Computed values

* rocksalt ZnTe: PBEsol density 7.067 g/cm³, mean distance to the nearest neighbour 2.830 Å, lattice constant a 5.661 Å, mean distance from the Zn site to its 6 nearest neighbours 2.830 Å; vs experiment: ZnTe (zincblende, F-43m): density 5.65 g/cm³ (300 K)